Formula & Space group & Case & Method & Remark & Result \\
\hline
NaAgN2O4 & Fdd2 & (100) surface, 5.8 Å film & GGA-PBEsol & doubtful: the cells may differ in a second way, such as a distortion that only some of them made, so their differences needn't come from the stated change & surface energy σ 0.12 J m-2 \\
Pd$_3$NiSe$_6$ (palladium nickel selenide) & R3, no. 146 & - & HSE & - & density of states within about 0.4 eV of the Fermi energy 0.410 states/eV per atom \\
intermetallic FeIr$_2$Ni$_8$ (110) surface & C2/m, no. 12 & film 3.4 angstroms in thickness & r²SCAN & doubtful & vacuum work function 4.71 eV \\
V5Ru6Zn & Cmmm & (010) surface, 6.3 Å film & GGA-PBEsol & - & vacuum work function 5.03 eV \\